Calculated properties

Task: estimate the HSE06 ΔSCF on r2SCAN+rVV10 geometries result for a C atom (bonded to 3 H and N; one of 3 alike) of intact adsorbed NMe3 on dehydrated a-SiO2 (strained, exposed Si sites, 1.4 free OH nm⁻²) (at a coverage of 0.69/nm²) (remark: its lab check passed, but had no case like this; one small patch, and a learned potential made the glass; the surface is metastable, as it has a lower form).
Answer: C 1s XPS binding energy referred to the vacuum level of the surface before adsorption and calibrated to a single measured peak 292.42 eV